Computed values

Crystal & Symmetry & Case & Method & Remark & Result \\
\hline
α-quartz SiO2 & P3221 & Hf on Si's site next to interstitial Li & HSE06 & shallow levels aren't counted & most positive stable charge state 1 e \\
zinc-blende CdTe & F-43m & Cl on Te's site next to P on Te's site & HSE06 & the host may rearrange around Cl_Te–P_Te(+2) & total magnetic moment in charge state +2 0 μB \\
ZnGa3ON3 & P1 & S on N's site, site 1a at 0.15 0.33 0.44 & HSE06 & further charges may be stable & trap level Et − Ev (+/0) 2.58 eV; trap depth Ec − Et (+/0) 0.03 eV \\
BaNi2Si (barium nickel silicide) & Pmmn & (011) face, top layer Ba, then Ni & r2SCAN & - & isotropic surface stress f (tensile positive) 1.5 N/m \\